Calculations on CaTl₂Se₂ [R3̄m] with rev-vdW-DF2 yield a calculated density of 6.66 g/cm³ and a formation energy ΔE_cp relative to the most competing phases of 15 meV/atom.
With r²SCAN, we obtain for BPH [P6₃mc] a calculated density of 2.01 g/cm³, a formation energy ΔE_cp relative to the most competing phases of 32 meV/atom and a cohesive energy of 4.27 eV/atom.
Calculations on Bi₄GaTi₃Cs [P6/mmm] with r²SCAN+rVV10 yield a calculated density of 7.35 g/cm³, a formation energy ΔE_cp relative to the most competing phases of 96 meV/atom, a cohesive energy of 3.53 eV/atom and an electronic density of states at the Fermi level N(E_F) of 0.26 per eV per atom.
Calculations on La₂AsN [P2₁/m] with r²SCAN yield a calculated density of 6.11 g/cm³, a formation energy ΔE_cp relative to the most competing phases of 60 meV/atom and a cohesive energy of 5.50 eV/atom.